We ran hybrid DFT (HSE06) on Ga on Al's site next to Zr on Al's site in alpha-Al2O3 (space group R-3c) (charge 0, spin 1/2, about C1 symmetry, nucleus: Al with 6 O at 1.82 to 1.98 Å, 3.64 Å from the atom with the most spin) (remark: this charge is never the stable one) and found that its ²⁷Al C$_{Q}$ is -3.32 MHz, its quadrupolar asymmetry parameter η$_{Q}$ is 0.87, its Voronoi spin population of the atom is 0.003 electrons, its PAW-sphere s spin population of the atom is 0.002 electrons, its PAW-sphere p spin population of the atom is 0.001 electrons and its atomic d spin population ρ$_{d}$ (PAW sphere) is 0.001 electrons.
We ran hybrid DFT (HSE06) on a Ru substitutional on Al in 2H-aluminum nitride (charge 0, spin 1/2, about C1 symmetry, nucleus: Al with 4 N at 1.88 to 1.91 Å, 3.21 Å from the atom with the most spin) and found that its ²⁷Al C$_{Q}$ is 3.06 MHz, its quadrupolar asymmetry parameter η$_{Q}$ is 0.36, its Voronoi spin population of the atom is 0.003 electrons, its PAW-sphere s spin population of the atom is 0.001 electrons, its PAW-sphere p spin population of the atom is 0.001 electrons and its atomic d spin population ρ$_{d}$ (PAW sphere) is 0.001 electrons.